Simulation summary

Calculations on the ligand transfer F* + AlH(CH3)2 → H* + AlF(CH3)2, which hands H to a top Si atom (originally bonded to 3 O and 1 F) on amorphous SiO2 with 4.1 F per nm² (1.45 nm² cell) with transition-state theory on HSE06-D3(BJ)//r2SCAN+rVV10 (remark: r2SCAN+rVV10 missed its lab check on barriers; a higher saddle may lie on the way; one patch of a glass that a learned potential made; the surface is metastable, as it has a lower form) yield a log10 of the reaction rate per free site (s⁻¹) from the gas at 1 Torr and 150 °C of 2.6, a log10 of the reaction rate per free site (s⁻¹) from the gas at 1 Torr and 250 °C of 2.2, a log10 of the reaction rate per free site (s⁻¹) from the gas at 1 Torr and 350 °C of 1.9, a log10 of the rate constant (s⁻¹) from the adsorbed state at 150 °C of 6.3, a log10 of the rate constant (s⁻¹) from the adsorbed state at 250 °C of 7.2 and a log10 of the rate constant (s⁻¹) from the adsorbed state at 350 °C of 7.9.